First-principles data

Task: estimate the PBEsol result for an atomically thin sheet of ordered Hf0.5Zr0.5S2 (+3% biaxial strain in its plane).
Answer: calculated band gap 1.37 eV

Task: estimate the PBE result for hexagonal Co3Pt3Ti2 (P6_3/mmc, hexagonal).
Answer: lattice constant a 5.406 Å and lattice constant c 8.683 Å

Task: estimate the MACE-MPA-0 (machine-learned potential) result for tetragonal CHfN2Zr2 (I4mm, tetragonal) (+1.6% biaxial strain in the (001) plane).
Answer: energy relative to the unstrained cell 10.55 meV/atom and mean in-plane stress, positive in tension 8.330 GPa

Q: What does PBE give for GaAlSb2 (P3m1)?
A: The calculated smallest direct gap is 0.291 eV.